With GGA-PBEsol, we obtain for AsGaInP (R3m) a lowest optical phonon at the zone centre (negative if imaginary) of 54.07 cm⁻¹. Calculations on Ga4PAs2Sb (R3m) with PET-OMAD-S (machine-learned potential) yield a lowest optical phonon at the zone centre (negative if imaginary) of 41.77 cm⁻¹. With PET-MAD-S 1.6 (machine-learned potential), we obtain for CSiSnZr (P3m1) a lowest optical phonon at the zone centre (negative if imaginary) of -100.9 cm⁻¹. With r2SCAN+rVV10, we obtain for BrPSn (P3m1) (at 1 GPa) a lowest optical phonon at the zone centre (negative if imaginary) of 26.24 cm⁻¹. Calculations on zinc oxide (ZnO) (F-43m) (-1% equibiaxial strain in (111)) with Tersoff (force field) yield a lowest optical phonon at the zone centre (negative if imaginary) of 668.4 cm⁻¹. Calculations on a nanosheet of sodium hexachloroniobate (NaNbCl6) (-3% in-plane biaxial strain) with GGA-PBEsol yield a lowest optical phonon at the zone centre (negative if imaginary) of 18.28 cm⁻¹. With MACE-MPA-0 (machine-learned potential), we obtain for Mg3Cd4HgS8 (Pm) a lowest optical phonon at the zone centre (negative if imaginary) of 25.03 cm⁻¹. Calculations on zirconium germanate (ZrGeO4) (Cmmm) with GGA-PBEsol yield a lowest optical phonon at the zone centre (negative if imaginary) of 122.7 cm⁻¹, a mean electronic relative permittivity of 4.936 and a long-wavelength refractive index (mean over directions) of 2.222. Calculations on the Rh-Al compound RhAl3 (Pm-3m) (+2% axial strain along [111] at fixed cross-section) with GGA-PBEsol yield a lowest optical phonon at the zone centre (negative if imaginary) of 108.1 cm⁻¹. With PET-OMat-S (machine-learned potential), we obtain for yttrium indium nitride (YInN2) (P-3m1) a lowest optical phonon at the zone centre (negative if imaginary) of 60.47 cm⁻¹. With r2SCAN+rVV10, we obtain for a nanosheet of calcium lead iodide (CaPb3I8) (+3% in-plane biaxial strain) a lowest optical phonon at the zone centre (negative if imaginary) of 23.25 cm⁻¹. Calculations on ScCu2GaO4 (C2/m) with GGA-PBEsol yield a lowest optical phonon at the zone centre (negative if imaginary) of 75.34 cm⁻¹, a mean electronic relative permittivity of 6.097 and a long-wavelength refractive index (mean over directions) of 2.469.